Calculated properties

## Ca3TeO6 in P21/c, Cd substituting for Ca (6-fold site), 1 in 12
HSE results
theoretical largest spacing between adjacent energy levels near the Fermi level: 4.930 eV
theoretical HOMO-LUMO energy gap ΔE_HL: 4.930 eV

## CdTe2Zn in P1
GGA-PBEsol results
theoretical largest spacing between adjacent energy levels near the Fermi level: 0.877 eV
theoretical HOMO-LUMO energy gap ΔE_HL: 0.877 eV

## Mg2MnS6Sc2, (110)-oriented slab, about 10 Å thick (on the ordered crystal's own axes), with Se for the outermost S
PBEsol+DMFT results
maximum PM-phase persistent d-shell moment: 4.745 μB
highest instantaneous on-site magnetic moment of the d electrons: 4.772 μB

## C4Ge11Si in Pm, neutral Ge vacancy (V_Ge) (site 7 of 11), 48-atom cell, from the pure elements
AM05 results
remark: doubtful: it includes the strain energy of another functional's geometry
energy of formation: -0.15 eV

## BaNi3 in P63/mmc
vdW-DF3-opt2 results
N(E) within ~0.2 eV of E_F: 0.951 states/eV per atom

## CrNb3 in Fm-3m, (110) facet, 11.2 Å film
HISS results
work function: 4.59 eV

## Bi2Pd9Pt in P4/mmm
r²SCAN results
N(E) within ~0.4 eV of E_F: 0.917 states/eV per atom

## NiIn2GeO6 in R3, neutral Ge-on-Ni antisite, 40-atom cell
HISS results
theoretical HOMO-LUMO energy gap ΔE_HL: 2.302 eV
net μ_spin per cell: 6 μB
highest spin moment of any atom: 1.771 μB